Calculated properties

We ran RPBE//rev-vdW-DF2 on IrF₅* dissociation to IrF₄* + F* at the (100) surface of iridium (remark: this method puts whole depositions too far uphill) and found that its reaction energy (each species adsorbed separately) is -0.29 eV.
When a lattice N atom given an initial recoil energy in BN (F4̄3m) (184-atom simulation box at 0 K, one trajectory at recoil energy 35.7 eV, 4 bonded B neighbours, knock-on along [-0.2 -1 -0.57] at 29° to the direction towards one of them, B atom 1.4 Å forward along the recoil axis and 0.8 Å off it) is calculated with r2SCAN molecular dynamics, the distance of the struck atom from its site (at 2.54 fs) is 0.54 Å, the distance of the struck atom from its site (at 3.58 fs) is 0.74 Å, the distance of the struck atom from its site (at 5.3 fs) is 0.99 Å, the distance of the struck atom from its site (at 8.21 fs) is 1.34 Å, the distance of the struck atom from its site (at 11.71 fs) is 1.70 Å and the distance of the struck atom from its site (at 17.1 fs) is 2.11 Å.
We ran DD-r2SCAN on Ni on La's site in hexagonal La2O3 (P-3m1) (net spin 3 μB at charge 0 and 2 μB at charge -1) and found that its transition level above valence band (0/-1) is 2.01 eV and its transition level below conduction band (0/-1) is 4.02 eV.
We ran HISS on Mo on Al's site in wurtzite AlN (P63mc) (net spin 3 μB at charge 0 and 4 μB at charge -1, in a metastable form at charge 0) and found that its mass-weighted displacement ΔQ between the charge states (0/-1) is 1.55 amu^½ Å and its largest displacement of an atom between the charge states (0/-1) is 0.12 Å.
We ran DD-r2SCAN on As on N's site next to interstitial N in wurtzite GaN (P63mc) (net spin 0 μB at charge +3 and 1 μB at charge +2) (remark: it has rearranged away from the named sites; one charge is never the lowest (negative U); such values missed their lab check) and found that its vertical photoionization energy (electron release from charge +2) is 3.63 eV and its vertical emission energy if radiative (hole capture at charge +2) is 0.06 eV.
We ran PBEsol on the band of the antisymmetric C-H stretch of CH3 bonded to N (the higher in wavenumber of 2 such; 2 modes per cell) at the reacting site before the step O-H* + (O)2Hf(C5H5)(NMe2)* → (O)3Hf(C5H5)* + HNMe2 (earlier: HfCp(NMe2)3 binds at O-H and loses NMe2 as HNMe2, then the grafted group loses NMe2 as HNMe2 to another O-H) on amorphous SiO₂ surface with 4.1 OH groups per nm² (supercell cross-section 1.5 nm²) (remark: such values missed their lab check in r2SCAN+rVV10; one small patch, and a learned potential made the glass) and found that its harmonic wavenumber (intensity-weighted mean) is 3000 cm-1.
We ran binary-encounter-Bethe (BEB) theory on G0W0 levels//ωB97X-D3(BJ) on gaseous TiF2(NH3) (name: amminedifluorotitanium) (remark: not checked against measurements) and found that its electron-impact ionization rate coefficient (Maxwellian electrons, kT = 2 eV) is 6.8e-16 m³/s, its electron-impact ionization rate coefficient (Maxwellian electrons, kT = 3 eV) is 3.2e-15 m³/s, its electron-impact ionization rate coefficient (Maxwellian electrons, kT = 5 eV) is 1.5e-14 m³/s and its electron-impact ionization rate coefficient (Maxwellian electrons, kT = 10 eV) is 6.5e-14 m³/s.
When a pair made of La incorporated on the Zr sublattice and Y incorporated on the Zr sublattice (LaZr–YZr) in zircon-type ZrSiO₄ (lowest formation energy configuration for each q) is calculated with DD-r2SCAN (remark: not checked against measurements), the relaxation volume (charge 0) is 26.8 Å³.
We ran ωB97X-D3(BJ) on an intermediate of the gas-phase abstraction RhCl3 + GeH3 → RhCl2 + GeH3Cl (doublet intermediate bearing both the old and the new bond) and found that its Rh-Cl distance (bond that the reaction breaks) is 2.30 Å, its Rh-Cl Mayer bond order (bond that the reaction breaks) is 0.58, its Ge-Cl distance (bond that the reaction forms) is 2.23 Å and its Ge-Cl Mayer bond order (bond that the reaction forms) is 0.78.
We ran ωB97M-V//ωB97X-D3(BJ) on the gas-phase dissociative ionization e⁻ + La(OH)(OEt)2 → La(OEt)2⁺ + OH + 2 e⁻ (remark: not checked against measurements) and found that its thermochemical threshold energy at 0 K is 9.89 eV.
We ran HSE06 on r2SCAN geometries on an O atom (bonded to 4 In; to 3 In without the defect; 3.93 Å from the defect) at an O vacancy (charge +2; the missing O was bonded to 3 In; nearest metals In at 2.3 Å, In at 2.4 Å, In at 2.8 Å, In at 3.6 Å and In at 3.6 Å) in amorphous InGaZnO_x (In/Ga/Zn molar ratio 4/1/1) (remark: such values missed their lab check; a learned potential made the glass; includes a lasting rearrangement of the glass) and found that its quadrupole coupling C_Q of ¹⁷O is -1.44 MHz.
We ran r2SCAN on HSE06 geometries on a pair made of Al incorporated on the Hf sublattice and interstitial Cu (Al_Hf–Cuᵢ) in monoclinic HfO₂ (charge -1, spin 1/2, about C1 symmetry, nucleus: O with 4 Hf at 2.08 to 2.29 Å, 2.47 Å from the atom with the most spin) (remark: this charge is never the stable one; in a test radical the isotropic part was over 25% off the all-electron value) and found that its isotropic ¹⁷O hyperfine coupling a is -44.1 MHz and its axial ¹⁷O hyperfine coupling b (A∥ = a + 2b) is -8.79 MHz.
When gaseous InCl3 (name: indium trichloride) is calculated with binary-encounter-Bethe (BEB) theory on Hartree-Fock orbitals with an ωB97M-V threshold (remark: this method missed its lab check), the peak total electron-impact ionization cross section is 12.4 Å².
When a Hf atom (bonded to 5 O at 2.03 to 2.27 Å and 1 N at 2.05 Å; bonded to the added N; 3.0 Å into the monoclinic HfO2(010) from the electrode's outer plane) at N on O's site (1.5 Å into the monoclinic HfO2(010) from the electrode's outer plane) in a stack of monoclinic HfO₂(010) slab contacted on both sides by TiN(001), with a surplus of 7.5 O atoms nm⁻² is calculated with PBEsol ΔSCF on r2SCAN geometries (remark: atoms' shifts narrowly missed their lab check; one small model of the interface; includes a wider rearrangement of the stack; the shift's zero is unsure by a few tenths of an eV; the frozen core made Hf's shifts 21% too large in test molecules), the core-level Hf 4f binding-energy shift (relative to the mean line 3 to 5.5 Å from the metal in the monoclinic HfO2(010) without the defect) is -0.38 eV, the initial-state part of the Hf 4f shift (relative to the mean line 3 to 5.5 Å from the metal in the monoclinic HfO2(010) without the defect) is -0.17 eV and the final-state (screening) part of the Hf 4f shift (relative to the mean line 3 to 5.5 Å from the metal in the monoclinic HfO2(010) without the defect) is -0.21 eV.
We ran dielectric-dependent r2SCAN hybrid on r2SCAN geometries on Cr substituting for Si at an undissociated screw dislocation in Si (Fd3̄m) (Burgers vector 1/2⟨110⟩, line along ⟨110⟩, core structure: glide set, reconstructed with a double period, one defect per 15.4 Å of line) (remark: the same calculation in r2SCAN missed its lab check) and found that its binding energy to the dislocation (positive if they attract, Fermi level at mid-gap, charge -1 at the core and 0 in the bulk) is 1.11 eV.
When Pt incorporated on the Mg sublattice (PtMg) in Al₂MgO₄ spinel (best-case growth conditions for incorporation, μ_Pt = 0 eV and μ_Mg = -5.14 eV with the elemental standard states as zero) is calculated with r2SCAN with HSE06 band edges (remark: the defect may not keep this charge in a larger cell; an unsure finite-size correction; not checked against measurements), the formation energy with Fermi level at valence band top (charge +4) is -1.20 eV.
When the reactant complex of the gas-phase protolysis Cu(dmap)2 + CH3CH(CH3)OH → Cu(CH3CH(CH3)O)(dmap) + Hdmap (doublet; Hdmap: 1-dimethylamino-2-propanol, dmap: 1-dimethylamino-2-propoxide) is calculated with ωB97X-D3(BJ), the entropy at 298 K and 1 bar relative to the separated reactants is -179.3 J/(mol K), the total Hirshfeld charge on the first reactant's atoms is 0.11 e and the net spin population on the first reactant's atoms is 1.00.
When Rh(CH₂CHCH₂)(CO)₂* → Rh(CO)₂* + CH₂CHCH₂* on the (110) face of RhAl, Al/Rh-terminated, with 7.9 H nm⁻² preadsorbed (cell cross-section 1.01 nm^2) is calculated with harmonic transition-state theory on rev-vdW-DF2 (remark: this method missed its lab check on clean surfaces' barriers; the surface itself rearranges; the layer rearranges into a higher form than its reference, and a lower one may exist; may be too fast, as any rise to the separated fragments isn't counted), the log10 of the forward rate constant in s⁻¹ (200 °C) is -6.1, the log10 of the forward rate constant in s⁻¹ (300 °C) is -2.7, the log10 of the forward rate constant in s⁻¹ (400 °C) is -0.3 and the log10 of the reaction probability per collision from the gas (300 °C, if the layer doesn't block it) is -2.4.
When Al–Sc co-doped polar o-phase Hf₀.₅Zr₀.₅O₂ (Pca2_1) with Al on 3.12% and Sc on 3.12% of cation sites, compensated by vacancies on 1.56% of O sites (stress-free, one SQS (Hf₁₅Zr₁₅AlScO₆₃), homogeneous switching, polar layers become spacers and spacers become polar) is calculated with PBEsol (remark: not checked against measurements), the energy of the reversed state relative to the start, with the dopants left in place is 20.4 meV per formula unit and the spontaneous polarization (half the charge switched along c) is 47.4 μC/cm².
When an in-plane O_Te–O_Te neighbour pair in unsupported monolayer 2H-MoTe₂ is calculated with HSE06 (remark: such sites, shapes and spins missed their lab check), the net spin moment (charge +1) is 1 μB and the net spin moment (charge 0) is 0.0 μB.
When Al(C₂H₅)₂(acetylacetonate) adsorbed on Al-terminated NiAl(100) (acac: acetylacetonate) is calculated with detailed balance with unit sticking on rev-vdW-DF2 (remark: this method missed its lab check on binding energies), the log10 of the desorption rate constant in s⁻¹ (200 °C) is -13.7, the log10 of the desorption rate constant in s⁻¹ (300 °C) is -7.8 and the log10 of the desorption rate constant in s⁻¹ (400 °C) is -3.6.
When two α-In₂Se₃-type In₂S₃ layers, the upper one fourfold side down and the lower one fourfold side up, sliding from AcBbA BcCaB to AcBbA CaAbC stacking (+2% in-plane biaxial strain, sites labeled bottom to top, uppercase for anions and lowercase for cations) is calculated with rev-vdW-DF2 (remark: not checked against measurements; a layer's own planes slip at some shifts, so it may keep its form only by symmetry; this method probably binds layers somewhat too strongly; a change to the β form may be easier than sliding), the sliding barrier is 23.34 meV per unit cell and the sliding barrier per area is 1.712 meV/Å².
When (V_O + Cl) near the interface of amorphous SiO₂ with overlying monoclinic HfO₂(001) (m-HfO₂ side of interface 1, defect-interface separation 0.2 Å) is calculated with HISS (remark: one site in one model; the defect moves or rebonds away from this site; includes a wider rearrangement of the stack; its depth differs with its charge; not checked against measurements), the passivation reaction energy (negative if exothermic) exchanging atoms with Cl2 molecules (Fermi level at mid-gap of monoclinic HfO2) is 0.22 eV and the passivation reaction energy (negative if exothermic) from HCl, releasing 1/2 H2 (Fermi level at mid-gap of monoclinic HfO2) is 1.24 eV.
When an unsupported 6-cation-layer Hf₀.₅Zr₀.₅O₂ (111) slab cleaved from the monoclinic P21/c phase (Hf and Zr in alternate planes, bare, doped with 1 Si for Hf per 49 Å² cell, dopants in the outermost cation layer) is calculated with r2SCAN+rVV10 (remark: not checked against measurements; includes a lasting rearrangement of the host; the k-mesh can miss a band edge), the ionisation energy (face near the dopants) is 7.26 eV, the ionisation energy (far face) is 6.95 eV, the electron affinity (face near the dopants) is 3.22 eV, the electron affinity (far face) is 2.91 eV and the computed band gap (counting any surface states) is 4.04 eV.